Ge2Si5C in P3m1, Ga at the Si position (site 3 of 5), dopant: Ga, 5% by r²SCAN → density of states within about 0.4 eV of the Fermi level 0.093 states/eV per atom
Co4IrPtCu4Al6 in Fmm2 by GGA-PBEsol → volume 12.1 Å³ per atom
Ti3GaC in Cmmm, neutral Ti-on-Ga antisite, 30-atom cell, from the pure elements by HSE (remark: doubtful: it includes the strain energy of another functional's geometry) → formation energy 1.23 eV
V2Ru3Ir3 in Pm, neutral Ir vacancy (site 2 of 3), 32-atom cell, from the pure elements by BLYP (remark: doubtful: it includes the strain energy of another functional's geometry) → formation energy 1.95 eV
KPuCO5 in P63/mmc by GGA-PBEsol → lattice constant a 5.050 Å, lattice constant c 10.14 Å; vs measured: a = 5.09, c = 9.83 Å (hexagonal, single crystal)
La6Ir2PtNi in R3 by optB88-vdW → density of states within about 0.4 eV of the Fermi level 0.798 states/eV per atom
Mg5Pd4Sn in P4/mmm, Ca substituting for Mg (site 3 of 3), 1 in 20 by r²SCAN → lattice constant a 3.144 Å, lattice constant c 17.75 Å, mean distance from the doped site to its 4 nearest neighbours 2.934 Å, change in volume per atom 1.465 %
Ti2SiAsTe2, nanosheet by vdW-DF-cx → density of states within about 0.4 eV of the Fermi level 0.371 states/eV per atom
Ti5Pt3Ni2Ge5 in C2, neutral missing Ge atom (site 3 of 3), 30-atom supercell by r²SCAN → mean outward shift of the defect site's first shell of neighbours 0.007 Å, largest shift of a host atom 0.117 Å
Mg2Sc3GaO8 in Cm, N substituting for O (site 5 of 8), 1 in 16 by HSE (remark: doubtful) → theoretical widest gap near the Fermi level 2.413 eV
BaIr2In9 in P6/mmm, Zn at the In position (10-fold site), on 1 of 18 sublattice sites by GGA-PBEsol → density of states within about 0.4 eV of the Fermi level 0.238 states/eV per atom
CoTi2Ge2 in P4/mbm, (100) surface, 9.1 Å thick film by SOGGA → work function 3.92 eV